vanadyl molybdate (I4mm, no. 107) / DFT-PBEsol / density of states N(E) averaged over approximately E$_{F}$ ± 0.2 eV: 0.290 states/eV per atom
Cs$_{2}$SnBr$_{2}$I$_{4}$ (Imm2, no. 44), +0.8% uniaxial strain parallel to [001] / DFT-PBE / distance from cesium to the furthest atom in its first coordination sphere: 4.238 Å / average transverse strain: -0.223 %